crystal & system & functional & remark & segregation energy from substitutional solution in bulk molybdenum (negative when the solute is bound) [eV] \\
\hline
sigma-9 (114)[1$\bar{1}$0] symmetric tilt grain boundary in bcc Mo containing Be & substituting on the most compressed Mo site, one solute atom per 0.84 nm² & r²SCAN & this method missed its lab check & -1.23 \\